{"formula": "free pair of neutral silver and tungsten atoms", "case": "lowest electronic state found, classical scattering, repulsive part of the potential, vs. center-of-mass energy", "xc": "scalar-relativistic ωB97M-V", "remark": "not checked against measurements", "momentum-transfer cross section at 100 eV [Å²]": 5.14, "momentum-transfer cross section at 300 eV [Å²]": 3.37, "momentum-transfer cross section at 1000 eV [Å²]": 1.99, "momentum-transfer cross section at 3000 eV [Å²]": 1.13}
{"formula": "an isolated pair of neutral B and Na atoms", "case": "lowest electronic state found, classical scattering by the repulsive part of the potential, by centre-of-mass energy", "xc": "scalar-relativistic Hartree-Fock", "remark": "not checked against measurements", "momentum-transfer cross section at 100 eV [Å²]": 1.44, "momentum-transfer cross section at 300 eV [Å²]": 0.724, "momentum-transfer cross section at 1000 eV [Å²]": 0.273, "momentum-transfer cross section at 3000 eV [Å²]": 0.0878}
{"formula": "free pair of neutral molybdenum and tantalum atoms", "case": "lowest electronic state found, classical scattering, repulsive part of the potential, vs. center-of-mass energy", "xc": "scalar-relativistic PBE0", "remark": "not checked against measurements", "momentum-transfer cross section at 100 eV [Å²]": 4.61, "momentum-transfer cross section at 300 eV [Å²]": 3.16, "momentum-transfer cross section at 1000 eV [Å²]": 1.88, "momentum-transfer cross section at 3000 eV [Å²]": 1.06}
{"formula": "free pair of neutral titanium and bromine atoms", "case": "lowest electronic state found, classical scattering, repulsive part of the potential, vs. center-of-mass energy", "xc": "scalar-relativistic CCSD(T)", "remark": "not checked against measurements", "momentum-transfer cross section at 100 eV [Å²]": 4.06, "momentum-transfer cross section at 300 eV [Å²]": 2.44, "momentum-transfer cross section at 1000 eV [Å²]": 1.21}
{"formula": "free pair of neutral copper and iridium atoms", "case": "lowest electronic state found, classical scattering, repulsive part of the potential, vs. center-of-mass energy", "xc": "scalar-relativistic LDA", "remark": "not checked against measurements", "momentum-transfer cross section at 100 eV [Å²]": 4.20, "momentum-transfer cross section at 300 eV [Å²]": 2.77, "momentum-transfer cross section at 1000 eV [Å²]": 1.61, "momentum-transfer cross section at 3000 eV [Å²]": 0.913}
{"formula": "free pair of neutral manganese and indium atoms", "case": "lowest electronic state found, classical scattering, repulsive part of the potential, vs. center-of-mass energy", "xc": "scalar-relativistic r2SCAN", "remark": "not checked against measurements", "momentum-transfer cross section at 100 eV [Å²]": 4.46, "momentum-transfer cross section at 300 eV [Å²]": 2.69, "momentum-transfer cross section at 1000 eV [Å²]": 1.43, "momentum-transfer cross section at 3000 eV [Å²]": 0.761}
{"formula": "free pair of neutral neon and indium atoms", "case": "lowest electronic state found, classical scattering, repulsive part of the potential, vs. center-of-mass energy", "xc": "scalar-relativistic LDA", "remark": "not checked against measurements", "momentum-transfer cross section at 100 eV [Å²]": 3.42, "momentum-transfer cross section at 300 eV [Å²]": 2.01, "momentum-transfer cross section at 1000 eV [Å²]": 0.988, "momentum-transfer cross section at 3000 eV [Å²]": 0.464}
{"formula": "free pair of neutral helium and gold atoms", "case": "lowest electronic state found, classical scattering, repulsive part of the potential, vs. center-of-mass energy", "xc": "scalar-relativistic CCSD(T)", "remark": "not checked against measurements", "momentum-transfer cross section at 100 eV [Å²]": 1.73, "momentum-transfer cross section at 300 eV [Å²]": 0.926, "momentum-transfer cross section at 1000 eV [Å²]": 0.407, "momentum-transfer cross section at 3000 eV [Å²]": 0.163}